DFT results

UBi₂Rb₂S₆ (space group C2/m)
functional: r2SCAN+rVV10
computed band gap Eg: 1.1 eV

RbCsGeTe₃ (space group C2/m)
functional: r2SCAN+rVV10
average volume per atom: 43 Å³ per atom

Ca2Cu3Al5 (space group Ibam)
functional: r2SCAN
L*: 81
a* value: 6
CIE 1976 b* coordinate: 11
CIE 1976 a,b chroma: 12

Zn₃O₉S₂ (space group Cmcm)
functional: HSE06
computed lowest direct bandgap: 5.62 eV
computed band gap with SOC: 5.61 eV

Rb2Hg3Sn2S8 (space group P21/c), 119Sn Mössbauer spectrum
functional: r2SCAN+rVV10
isomer shift at Sn nuclei (CaSnO₃ or SnO₂ standard): 1.31 mm/s
Mössbauer quadrupole splitting of tin: 0.60 mm/s
EFG tensor eigenvalue Vzz for Sn: -6.48 ×10²¹ V/m²
EFG asymmetry parameter η at the Sn site: 0.87

MnCeCsSe₃ (space group Cmcm)
functional: r2SCAN+rVV10
E_form: -1.7 eV/atom

BiY₅S₄ (space group C2/m)
functional: r2SCAN
unscreened free-carrier plasma energy ħω_p: 3.81 eV
smallest principal Drude plasma energy ħω_p: 2.95 eV
energy of the lowest plasmon mode: 17.12 eV
localized surface plasmon resonance quality factor −ε1/ε2 at 633 nm: 0.51
fraction of incident sunlight absorbed by an opaque specimen: 45 %
visible light transmittance of a 10 nm film: 67 %

Ca3P4O13 (space group C2/c)
functional: r2SCAN
stiffness coefficient c44: 31.8 GPa
stiffness coefficient c55: 39.8 GPa
stiffness coefficient c66: 44.8 GPa
stiffness coefficient c15: 3.4 GPa
stiffness coefficient c25: -8.2 GPa
stiffness coefficient c35: -1.1 GPa

IrRhBa₂ (space group R3m)
functional: r2SCAN+rVV10
ε2^inter(3 eV): 13
ε2^inter(5 eV): 4.2

Y₄SbAsS₂ (space group P2/m)
functional: r2SCAN
ε2^inter(3 eV): 7.5
ε2^inter(5 eV): 7.1

Pd₂Y₂O₅ (space group P4₂/m)
functional: r2SCAN
mean Bader effective charge QB of Y: 2.23 e
mean Bader effective charge QB of Pd: 0.78 e
mean Bader effective charge QB of O: -1.20 e

NiCu₂SbS₄ (space group I4̄2m)
functional: r2SCAN
mean atoms-in-molecules (AIM) basin volume for Cu: 13.6 Å³
mean atoms-in-molecules (AIM) basin volume for Ni: 12.8 Å³
mean atoms-in-molecules (AIM) basin volume for Sb: 21.4 Å³
mean atoms-in-molecules (AIM) basin volume for S: 23.1 Å³

Ir₃TiMg₂ (space group Cmmm)
functional: r2SCAN
average interband contribution to Im(ε) in the 800–2500 nm range: 17

TiK₂Si₃O₉ (space group R3)
functional: r2SCAN
computed band gap Eg: 4.0 eV

In₄Au₂La₃ (space group C2/m)
functional: r2SCAN
NN Au–In separation: 2.81 Å
NN La–Au separation: 3.22 Å
NN La–In separation: 3.22 Å

AgCu₄Mg (space group F4̄3m)
functional: r2SCAN
E_form: -0.1 eV/atom